Calculated properties

PET-MAD-S 1.6 (machine-learned potential) predicts that PbHfO<sub>2</sub>S (space group P4/mmm) (9 GPa) has a V/N of 16.3 Å³/atom.

LDA gives ZrNiSi2 (space group Pmn21) (+3% uniaxial strain along [001], other dimensions held) a near-Fermi-level density of states (DOS, window half-width ≈ 0.2 eV) of 0.330 states/eV per atom.

r²SCAN predicts that cesium thallium chloride (CsTlCl<sub>3</sub>) (space group Fm-3m) (uniaxial [110] strain of +2%) has a V/N of 34.9 Å³/atom.

PBEsol gives Co2PtNi (space group C2/m) (+2.4% biaxial strain in the (001) plane) (remark: doubtful) a strain-induced change in total energy of 14.56 meV per atom.